ordered Sn0.5Ge1.5SiSb4 in Pm, no. 6; MACE-MPA-0 (machine-learned potential); formation enthalpy 0.24 eV per atom
Ga3AlP3As in P3m1; LDA (remark: doubtful: it includes the strain energy of another functional's geometry); formation enthalpy -0.42 eV per atom